Simulation summary

Calculations on the point defect Li$_{Cu}$ (site 1 of 2) in Cu$_{4}$Ag$_{3}$ in R3 (dopant: Li, 6.25%) with HSE12s yield a N(E) within ~0.4 eV of E$_{F}$ of 0.233 states/eV per atom.

Calculations on Al$_{4}$CuTi in I4/mmm with mBEEF yield a N(E) within ~0.4 eV of E$_{F}$ of 0.719 states/eV per atom.

With GGA-PBEsol, we obtain for the point defect Rh$_{Si}$ in zircon (ZrSiO$_{4}$) (1 in every 6 substituted) a M$_{tot}$ per cell of 1 μ_B and a largest local magnetic moment (spin contribution) of 0.461 μ_B.

Calculations on the neutral point defect V$_{Zr}$ (site 2 of 2) in Zr$_{3}$Hf$_{4}$C$_{7}$ in R$\bar{3}$m (42-atom simulation cell, with respect to the elemental phases) with TM (remark: doubtful: it includes the strain energy of another functional's geometry) yield a defect formation enthalpy ΔH$_{f}$ of 9.90 eV.

Calculations on a neutral Rh vacancy in Mg2ZrRh in C2/m (32-atom cell, from the pure elements) with GGA-PBEsol yield a defect formation enthalpy ΔH$_{f}$ of 2.35 eV.

With HSE, we obtain for CaBa$_{2}$SeO$_{6}$(1 1 0) in Fm$\bar{3}$m (thickness t = 8.7 Å) a surface energy σ of 1.25 J/m^2.

Calculations on InAuCo(11$\bar{2}$0) in P3m1 (thickness t = 4.4 Å) with HSE (remark: doubtful: it includes the strain energy of another functional's geometry) yield a surface energy σ of 0.62 J/m^2.

With r²SCAN, we obtain for Pb$_{4}$Mg$_{3}$S$_{7}$ in R$\bar{3}$m an a of 3.960 angstrom and a unit-cell parameter c of 70.06 angstrom.

With r²SCAN, we obtain for In$_{5}$Pt(1 1 0) in I4/mcm (thickness t = 7.0 Å) a work function φ of 4.09 eV.

Calculations on PdMoHf$_{2}$(1 1 0) in P4/mmm (thickness t = 7.0 Å) with vdW-DF-cx yield a work function φ of 3.95 eV.

Calculations on Y$_{2}$CBrCl in P1 with r2SCAN+D3(BJ) yield a calculated energy band gap of 1.21 eV.

Calculations on H substituting for O in Zn2SiO4 in I-42d (1 in 16) with CAM-B3LYP yield a calculated HOMO-LUMO energy gap ΔE$_{HL}$ of 3.992 eV, a M$_{tot}$ per cell of 1 μ_B and a largest local magnetic moment (spin contribution) of 0.085 μ_B.

With SCAN+rVV10, we obtain for a neutral Cu vacancy (next to 7 Al and 5 Cu) in AgCu2Al5 in Cm (24-atom cell) a N(E) within ~0.4 eV of E$_{F}$ of 0.298 states/eV per atom.

Calculations on SnCd$_{3}$Se$_{4}$ in I$\bar{4}$2m with r²SCAN yield a V/N of 31.0 A^3/atom.

Calculations on the neutral point defect V$_{In}$ in In$_{6}$AuSr$_{2}$ in P$\bar{3}$ (27-atom simulation cell, with respect to the elemental phases) with r²SCAN yield a defect formation enthalpy ΔH$_{f}$ of 0.84 eV.

With SevenNet-l3i5 (machine-learned potential), we obtain for the point defect C$_{O}$ (4-fold site) in Ir$_{3}$Ca$_{5}$O$_{12}$ in P$\bar{6}$2m (1 in every 24 substituted) a substitutional energy of 4.20 eV.

With HSE, we obtain for PbY$_{15}$Ca$_{8}$O$_{32}$ in R$\bar{3}$m an a of 13.59 angstrom and a unit-cell parameter c of 16.61 angstrom.

With r²SCAN, we obtain for Mo$_{2}$WGe$_{6}$ in Fmmm a V/N of 15.1 A^3/atom.

Calculations on the point defect Nb$_{Ta}$ in Ru$_{3}$WTa$_{4}$ in I4/mmm (1 in every 16 substituted) with r²SCAN yield a N(E) within ~0.4 eV of E$_{F}$ of 0.814 states/eV per atom.

Calculations on Y$_{2}$SiSe(0 0 1) in I4$_{1}$/amd (thickness t = 8.6 Å) with HISS yield a work function φ of 3.78 eV.

Calculations on Pd$_{3}$Ca$_{2}$(1 1 0) in Cmce (thickness t = 4.7 Å) with HSE (remark: doubtful: it includes the strain energy of another functional's geometry) yield a surface energy σ of 1.05 J/m^2.

Calculations on a neutral In interstitial in InAl7N8 in Cm (32-atom cell, from the pure elements) with PET-OMat-S (machine-learned potential) yield a defect formation enthalpy ΔH$_{f}$ of 10.59 eV.

Calculations on the neutral point defect Si$_{Ru}$ (site 3 of 5) in Ru$_{4}$Ge$_{3}$Si$_{3}$ in C2 (40-atom simulation cell, with respect to the elemental phases) with r2SCAN+D3(BJ)-ATM (remark: doubtful: it includes the strain energy of another functional's geometry) yield a defect formation enthalpy ΔH$_{f}$ of 3.60 eV.

With r2SCAN+SOC, we obtain for the neutral point defect B$_{i}$ in Pd$_{7}$MgSb$_{2}$As$_{2}$ in C2/m (48-atom simulation cell, with respect to the elemental phases) (remark: doubtful: it includes the strain energy of another functional's geometry) a defect formation enthalpy ΔH$_{f}$ of 0.64 eV.